Computed values

monoclinic Fe2Hf5O13 (#10) by PBE -> E_f -2.9 eV/atom
orthorhombic Ba2ZnAs2 (#72) by PBE -> E_f -1.0 eV/atom
monoclinic NaMoF4 (#15) by r2SCAN -> E_f -2.7 eV/atom
rhombohedral PbMnO3 (#148) by r2SCAN+U -> E_f -1.7 eV/atom
tetragonal NaEuMo2O8 (#119) by r2SCAN -> E_f -2.4 eV/atom
hexagonal Zr2Fe3Al (#194) by r2SCAN -> E_f -0.3 eV/atom
tetragonal LiAlO2 (#141) by r2SCANh -> E_f -3.0 eV/atom; vs observed: LiAlO2 (phase not stated): formation enthalpy -1188.7 kJ/mol (298 K)
hexagonal La2NiOsI (#187) by r2SCAN -> E_f -0.7 eV/atom